Simulation summary

When Nb substituting for Mo in orthorhombic Al2Mo3O12 is calculated with derived from HSE06, and from the study of a defect (r²SCAN, against HSE06's band edges, with one trapped carrier's self-interaction removed), the impurity acceptor level depth, measured from the closest band edge is 1.89 eV.
We ran derived from HSE06, and from the study of a defect (r²SCAN, against HSE06's band edges) on Zr substituting for Ta in Ca4O19Ta6 (I23) and found that its impurity acceptor level depth, measured from the closest band edge is 1.14 eV.
We ran derived from HSE06 and from a hydrogen-like model (on r²SCAN's band mass) on Li on Zn's site in Zn2SnSiP4 (I-4) and found that its impurity acceptor level depth, measured from the closest band edge is 0.04 eV.
When Zn substituting for Ga in AlGa3P4 (I-42m) is calculated with derived from HSE06 and from a hydrogen-like model (on r²SCAN's band mass), the impurity acceptor level depth, measured from the closest band edge is 0.07 eV.
We ran derived from HSE06, and from the study of a defect (r²SCAN, against HSE06's band edges, with one trapped carrier's self-interaction removed) on Mg on Sc's site in wolframite-type ScNbO4 (P2/c) and found that its impurity acceptor level depth, measured from the closest band edge is 0.94 eV.
When Li substituting for Mg in MgTe2Zn (P-4m2) is calculated with derived from HSE06, and from the study of a defect (r²SCAN+rVV10, against HSE06's band edges, with one trapped carrier's self-interaction removed), the impurity acceptor level depth, measured from the closest band edge is 0.33 eV.
We ran derived from HSE06, and from the study of a defect (r²SCAN, against HSE06's band edges) on B substituting for Si in GeS4Si (I-4) and found that its impurity acceptor level depth, measured from the closest band edge is 1.00 eV.
We ran derived from HSE06, and from the study of a defect (r²SCAN, against HSE06's band edges, with one trapped carrier's self-interaction removed) on K on Ba's site in Ba4HfO6 (R-3c) and found that its impurity acceptor level depth, measured from the closest band edge is 0.62 eV.